Simulation summary

With GW (G0W0 from r2SCAN), we obtain for Ag2GaAlSe4 (I-4) a theoretical least direct gap of 2.04 eV, a quasiparticle weight at valence top of 0.77, a quasiparticle weight at conduction bottom of 0.80, a theoretical band gap with spin-orbit coupling of 2.00 eV and a theoretical least direct gap with spin-orbit coupling of 2.00 eV.
Calculations on Ca2GaSbSe5 (Cmc21) with HSE yield a theoretical least direct gap of 1.85 eV, a theoretical band gap with spin-orbit coupling of 1.39 eV and a theoretical least direct gap with spin-orbit coupling of 1.81 eV.
With HSE, we obtain for Sn2Zn2K3Rb (Pm) a theoretical least direct gap of 0.96 eV, a theoretical band gap with spin-orbit coupling of 0.65 eV and a theoretical least direct gap with spin-orbit coupling of 0.97 eV.
With HSE, we obtain for VOBrCl (C2) a theoretical least direct gap of 2.78 eV.
Calculations on BiCuTeO6 (Pc) with HSE yield a theoretical least direct gap of 0.62 eV.
With r²SCAN, we obtain for PaYCa2O6 (R3) a theoretical least direct gap of 3.89 eV and a theoretical band gap with spin-orbit coupling of 3.62 eV.
Calculations on Pr(HPO3)(H2PO2)·2H2O (P212121) with HSE (remark: 4f levels left out) yield a theoretical least direct gap of 7.35 eV.
Calculations on Na4USe5 (I4/m) with HSE yield a theoretical least direct gap of 1.63 eV, a theoretical band gap with spin-orbit coupling of 1.20 eV and a theoretical least direct gap with spin-orbit coupling of 1.23 eV.
With r2SCAN+rVV10, we obtain for NpIn2HgCl6 (R3) a theoretical least direct gap of 1.26 eV and a theoretical band gap with spin-orbit coupling of 1.13 eV.
With HSE, we obtain for PaTlS3 (R-3) a theoretical least direct gap of 1.97 eV, a theoretical band gap with spin-orbit coupling of 1.68 eV and a theoretical least direct gap with spin-orbit coupling of 1.75 eV.
With HSE, we obtain for ordered Ba0.75Ca0.25S (Cmmm) a theoretical least direct gap of 3.07 eV and a theoretical band gap with spin-orbit coupling of 2.98 eV.
With HSE, we obtain for CdCu2GeSe3S (Cm) a theoretical least direct gap of 1.02 eV, a theoretical band gap with spin-orbit coupling of 0.97 eV and a theoretical least direct gap with spin-orbit coupling of 0.97 eV.